Crystal & Functional & Remark & Result \\
\hline
KBr(110) (Fm$\bar{3}$m)/AgI(110) (F$\bar{4}$3m), fit 2 & r²SCAN+rVV10 with HSE06 band edges & - & valence band offset (KBr relative to AgI) -1.70 eV; conduction band offset (KBr relative to AgI) 1.54 eV \\
BaS(100) (Fm$\bar{3}$m)/BaGeO$_{3}$(001) (P2$_{1}$2$_{1}$2$_{1}$) & r²SCAN+rVV10 with HSE06 band edges & - & valence band offset (BaS relative to BaGeO$_{3}$) 2.34 eV; conduction band offset (BaS relative to BaGeO$_{3}$) -0.0995 eV \\
SnO$_{2}$(110) (P4$_{2}$/mnm)/SiC$_{2}$N$_{4}$(100) (Pn$\bar{3}$m), fit 2 & r²SCAN+rVV10 with HSE06 band edges & - & valence band offset (SnO$_{2}$ relative to SiC$_{2}$N$_{4}$) -1.70 eV; conduction band offset (SnO$_{2}$ relative to SiC$_{2}$N$_{4}$) -4.41 eV \\
HfZrO$_{4}$(101) (P$\bar{1}$) [baddeleyite (-101)]/BN(0001) (P6$_{3}$/mmc) & r²SCAN+rVV10 with HSE06 band edges & - & valence band offset (HfZrO$_{4}$ relative to BN) -1.16 eV; conduction band offset (HfZrO$_{4}$ relative to BN) -1.31 eV \\
P-3m1 Mg3Sb2(0001) on P63/mmc K3Bi(10-10), fit 2 & r²SCAN+rVV10 with HSE06 band edges & - & valence band offset (Mg$_{3}$Sb$_{2}$ relative to K$_{3}$Bi) -0.656 eV; conduction band offset (Mg$_{3}$Sb$_{2}$ relative to K$_{3}$Bi) -0.308 eV \\
GaS(0001) (P6$_{3}$/mmc)/BeS(111)B (F$\bar{4}$3m) & r²SCAN+rVV10 with HSE06 band edges & - & valence band offset (GaS relative to BeS) -0.128 eV; conduction band offset (GaS relative to BeS) -1.93 eV \\
P42/mnm TiO2(100) on Fd-3m C(110) & r²SCAN+rVV10 with HSE06 band edges & - & valence band offset (TiO$_{2}$ relative to C) -1.68 eV; conduction band offset (TiO$_{2}$ relative to C) -3.61 eV \\
P4/nmm BiOBr(001) on P4/nmm PrOBr(001) & r²SCAN+rVV10 with HSE06 band edges & 4f levels left out & valence band offset (BiOBr relative to PrOBr) -0.416 eV; conduction band offset (BiOBr relative to PrOBr) -3.00 eV \\
F-43m CdS(110) on Pm-3m KMnF3(110), fit 2 & r²SCAN+rVV10 with HSE06 band edges & - & valence band offset (CdS relative to KMnF$_{3}$) 0.336 eV; conduction band offset (CdS relative to KMnF$_{3}$) -2.63 eV \\
KCl(100) (Fm$\bar{3}$m)/LaBO$_{3}$(101) (Pnma) & r²SCAN+rVV10 with HSE06 band edges & - & valence band offset (KCl relative to LaBO$_{3}$) -0.690 eV; conduction band offset (KCl relative to LaBO$_{3}$) -0.830 eV \\
MgBr$_{2}$(0001) (P$\bar{3}$m1)/BaMg$_{2}$Sb$_{2}$(0001) (P$\bar{3}$m1) & r²SCAN+rVV10 with HSE06 band edges & - & valence band offset (MgBr$_{2}$ relative to BaMg$_{2}$Sb$_{2}$) -4.05 eV; conduction band offset (MgBr$_{2}$ relative to BaMg$_{2}$Sb$_{2}$) 0.244 eV \\
RbF(100) (Fm$\bar{3}$m)/Rb$_{2}$HgO$_{2}$(001) (I4/mmm), fit 2 & r²SCAN+rVV10 with HSE06 band edges & - & valence band offset (RbF relative to Rb$_{2}$HgO$_{2}$) -3.38 eV; conduction band offset (RbF relative to Rb$_{2}$HgO$_{2}$) 0.969 eV \\
MgAl$_{2}$O$_{4}$(111) (Fd$\bar{3}$m)/ZnGa$_{2}$O$_{4}$(111) (Fd$\bar{3}$m), fit 3 & r²SCAN+rVV10 with HSE06 band edges & - & valence band offset (MgAl$_{2}$O$_{4}$ relative to ZnGa$_{2}$O$_{4}$) -0.358 eV; conduction band offset (MgAl$_{2}$O$_{4}$ relative to ZnGa$_{2}$O$_{4}$) 2.49 eV \\
CaF$_{2}$(111) (Fm$\bar{3}$m)/MoS$_{2}$(0001) (R3m) & r²SCAN+rVV10 with HSE06 band edges & - & valence band offset (CaF$_{2}$ relative to MoS$_{2}$) -4.16 eV; conduction band offset (CaF$_{2}$ relative to MoS$_{2}$) 3.92 eV \\
PbTe(110) (Fm$\bar{3}$m)/CdZnTe$_{2}$(100) (P$\bar{4}$m2) [zincblende (110)], fit 3 & r²SCAN+rVV10 with HSE06 band edges & - & valence band offset (PbTe relative to CdZnTe$_{2}$) 0.193 eV; conduction band offset (PbTe relative to CdZnTe$_{2}$) -0.951 eV \\
C2/m Ga2O3(100) on R-3m CuCrO2(1-102) & r²SCAN+rVV10 with HSE06 band edges & - & valence band offset (Ga$_{2}$O$_{3}$ relative to CuCrO$_{2}$) -2.27 eV; conduction band offset (Ga$_{2}$O$_{3}$ relative to CuCrO$_{2}$) -1.37 eV \\